DFT results

| Formula | Symmetry | Method | Overall single-axis fraction of the CBM spin texture (r2SCAN) [%] | r2SCAN VBM valley splitting [meV] |
|---|---|---|---|---|
| Al2CuAgTe4 | P-4m2, #115 | r2SCAN with spin-orbit coupling | 50 | 0.000 |